Simulation summary

| formula | system | functional | shortest Si_ads–Si_surf distance [Å] | d_Si–H of the adsorbed species [Å] | d_Si–I of the adsorbed species [Å] |
|---|---|---|---|---|---|
| SiH2I adsorbed on the Si-precovered (13.7 nm⁻²), Co/Si-terminated (100) surface of CoSi | 1.17 nm² cell | rev-vdW-DF2 | 2.35 | 1.49 | 2.49 |